Simulation summary

N12 predicts that a Lu_La center in rhombohedral La3BiO6 (space group R-3, No. 148) (1 of 12 replaced) (remark: doubtful: it includes the strain energy of another functional's geometry) has a substitution energy E_sub of 0.24 eV. r2SCAN gives a neutral Ta_Pt center (site 1 of 2) in orthorhombic TaMoCo4Pt2 (space group Amm2, No. 38) (32-site supercell, all Δμ = 0 relative to the elemental phases) an E_f of 1.85 eV. SCAN+rVV10 predicts that a (001) film of Pb2O3 (about 9 Å thick, with Sn for the outermost Pb) has a theoretical E_g^dir of 0.925 eV. PET-MAD-S 1.6 (machine-learned potential) predicts that triclinic Ta5MoC5 (space group P1, No. 1) has a formation energy of -0.63 eV/atom. r2SCAN predicts that orthorhombic ordered PbS0.75Se0.25 (100) (space group Pmmn, No. 59) (8.4-Å-thick slab) has an electron affinity (EA) of 3.20 eV. vdW-DF-cx gives orthorhombic Cd4HgS4Te (100) (space group Imm2, No. 44) (8.5-Å-thick slab) a theoretical E_g^dir of 1.096 eV. MACE-MPA-0 (machine-learned potential) predicts that cubic Zn2VO4 (space group Fd-3m, No. 227) has a bulk elastic modulus of 154 GPa. r2SCAN gives monoclinic BaAuO2 (space group C2/m, No. 12) a cell length a of 7.335 Å, a lattice parameter b of 10.18 Å, a length of lattice vector c of 3.868 Å, a crystallographic density D_x of 8.424 g/cc, a ⟨d_NN⟩ of 2.193 Å and a β (conventional cell) of 90.20 degrees. PET-OMat-S (machine-learned potential) gives monoclinic AuAsTe4 (space group C2/m, No. 12) a Hill shear modulus of 20.63 GPa, a modulus of elasticity (Hill average) of 47.65 GPa, a ν (Hill average) of 0.155, a polycrystalline longitudinal sound velocity of 2.549 km/s, a transverse elastic wave velocity in the polycrystal of 1.629 km/s and a Debye temperature from elastic constants of 175.8 K. r2SCAN+D3(BJ) predicts that a freestanding sheet of monoclinic Mo2SSeTe2 (space group Cm, No. 8) (3-layer slab) (remark: doubtful) has an electron affinity (EA) of 4.32 eV. HSE06+D3(BJ) gives monoclinic hafnium diselenide (space group C2/m, No. 12) a direction-averaged hole mass m_h (harmonic mean) of 0.412 m_0. rVV10 gives rhombohedral TaW4S9Te (space group R3m, No. 160) a density of states within about 0.4 eV of the Fermi energy of 0.175 states/eV per atom. LDA gives rhombohedral MgNiO3 (space group R-3, No. 148) (remark: doubtful: it includes the strain energy of another functional's geometry) a formation energy of -1.73 eV/atom. rVV10 predicts that a freestanding sheet of trigonal Ag2RhBr6 (space group P-31m, No. 162) (2-layer slab) has a vacuum work function of 6.29 eV. HSE06+D3(BJ) predicts that TaWMo2S8 (space group Pm) has a density of states within about 0.4 eV of the Fermi energy of 0.166 states/eV per atom. PBEsol gives orthorhombic FrZnI3 (space group Cmc2_1, No. 36) (remark: doubtful: it relaxed to a cell whose proportions differ from the given one's by over 8%) a volume per atom of 42.5 Å3/atom. MGGAC predicts that a neutral Zn_Si center in hexagonal Ni3ZnSi2 (space group P6/mmm, No. 191) (36-atom supercell) has a density of states within about 0.4 eV of the Fermi energy of 0.406 states/eV per atom. MVS gives orthorhombic La2Ru2Al (100) (space group Immm, No. 71) (6.0-Å-thick slab) (remark: doubtful) a density of states within about 0.2 eV of the Fermi energy of 0.626 states/eV per atom. PBEsol predicts that monoclinic Zr3Ti2NbNi9 (space group Cm, No. 8) has a density of states within about 0.4 eV of the Fermi energy of 0.857 states/eV per atom and a ΔE_mix vs. Cm Ti2Nb4Ni9 and Cm Zr4Ti2Ni9 of 6.472 meV per atom. r2SCAN+D3(BJ)-ATM gives a neutral Ru_Zn center in cubic VRu2Zn (space group Fm-3m, No. 225) (32-site supercell, all Δμ = 0 relative to the elemental phases) an E_f of 0.98 eV. optPBE-vdW predicts that triclinic La4GeP2Se (space group P-1, No. 2) (remark: doubtful: it includes the strain energy of another functional's geometry) has a formation energy of -1.57 eV/atom. r2SCAN gives marcasite-type osmium ditelluride (100) (21.1-Å-thick slab) a surface energy γ of 1.67 J m-2. r2SCAN predicts that a Nb_Fe center in tetragonal iron distannide (space group I4/mcm, No. 140) (Nb doping level: 12.5%) (remark: not the ground state) has a density of states within about 0.4 eV of the Fermi energy of 0.535 states/eV per atom, a degree of spin polarisation around E_F of -22.02 %, a net spin magnetic moment per cell of 14.9 μB and a maximum spin magnetic moment on a single atom of 2.612 μB. r2SCAN gives a Ti_Y center in tetragonal YZn6Ga2 (space group P4/mmm, No. 123) (1 of 4 replaced) a substitution energy E_sub of 2.21 eV. r2SCAN+rVV10 predicts that a neutral Rb vacancy in Rb2ScInBr6 (space group R-3) (30-atom cell) has a net spin magnetic moment per cell of 1 μB and a maximum spin magnetic moment on a single atom of 0.349 μB. HSE06 gives tetragonal Zr2MoGe2 (100) (space group P4/mbm, No. 127) (10.2-Å-thick slab) a theoretical band gap E_g of 0.00 eV. r2SCAN gives a (0001) thin film of titanium digermanide (~11 Å thick, outermost Ti replaced by V) a theoretical band gap E_g of 0.00 eV. HSE06 predicts that cubic MnCu2Ga (space group Fm-3m, No. 225) has a theoretical band gap E_g of 0.00 eV. r2SCAN predicts that orthorhombic Hf3Co2Si2Ge (space group Cmc2_1, No. 36) has a crystallographic density D_x of 10.65 g/cc, a ⟨d_NN⟩ of 2.439 Å, a cell length a of 3.824 Å, a lattice parameter b of 9.962 Å, a length of lattice vector c of 12.81 Å and an average nearest-neighbor distance around Si (CN = 9) of 2.630 Å. PBEsol gives tetragonal CaIrAl6 (space group P4/mmm, No. 123) a formation energy of -0.39 eV/atom. r2SCAN predicts that La6Cu3Zn11InGa9 (space group P2) (remark: doubtful: the average over energy may be far from the value at the Fermi level itself, and can even change the other way) has a density of states within about 0.4 eV of the Fermi energy of 0.394 states/eV per atom. MS-B86bl gives the (110) surface of Ru2AlSi (space group P4/mmm) (8.3 Å film) (remark: doubtful) a density of states within about 0.2 eV of the Fermi energy of 0.559 states/eV per atom.